First-principles data

Compound  Symmetry  Functional  Result  experiment
manganese(II) iodide  P4$_{2}$/nmc  r2SCAN+rVV10  largest atomic magnetic moment 4.38 μB; J$_{s}$ 0.00 T; FM stabilisation energy against the most favourable competing order -64 meV per magnetic atom  MnI2 (hexagonal, P-3m1): ordered moment = 4.6 μB (for Mn, neutron diffraction)
IrSBr5  P-1  r2SCAN+rVV10  mass density 5.07 g/cc; formation energy ΔE$_{cp}$ relative to the most competing phases 5 meV atom⁻¹; cohesive energy (E$_{coh}$) 2.84 eV per atom  -
orthorhombic antiperovskite Ca$_{3}$GeO  Pnma  DFT (r2SCAN)  mass density 3.32 g/cc; formation energy ΔE$_{cp}$ relative to the most competing phases -21 meV atom⁻¹; cohesive energy (E$_{coh}$) 4.34 eV per atom  -
MgBa$_{2}$F$_{6}$  I4/mmm  hybrid DFT (HSE06)  calculated band gap 9.0 eV  -
Eu2Ir2GaSn3  Cm  DFT-LDA  formation energy -0.7 eV per atom  -
normal spinel Mg2SnO4  Fd-3m  DFT (r2SCAN)  atomic volume 11 A^3/atom  -
BiSrO$_{2}$Br  Cmcm  r2SCAN+rVV10  magnetization M 0.0 μB per atom  -
MnKTe$_{2}$  I$\bar{4}$m2  DFT (r2SCAN)  atomic volume 34 A^3/atom  -